Computed values

an O atom in an interstitial position near the boundary between monoclinic HfO$_2$(001) and amorphous SiO$_2$ (inside the monoclinic HfO$_2$ layer, 0.1 Å away from interface 1, 1-fold coordinated by O at charge +2 and 2-fold by Si at charge -2) was studied in hybrid DFT (HSE06) (remark: one site in one model; a metastable level; includes a wider rearrangement of the stack; the defect moves or rebonds away from this site; not converged with the cell's size; its depth differs with its charge; this method missed its lab check), where its CTL (+2/+1) relative to the m-HfO$_2$ VBM equals 2.72 eV, its depth of the +2/+1 charge transition level (CTL) below the CB edge of monoclinic HfO$_2$ equals 2.96 eV, its trap energy E$_T$ − E$_V$ for the +2/+1 transition, with respect to the a-SiO$_2$ valence band equals 3.27 eV, its thermodynamic transition level (+2/+1), energy below the conduction band minimum of amorphous SiO$_2$ equals 4.20 eV, its CTL (+1/0) relative to the m-HfO$_2$ VBM equals 1.37 eV and its depth of the +1/0 charge transition level (CTL) below the CB edge of monoclinic HfO$_2$ equals 4.31 eV.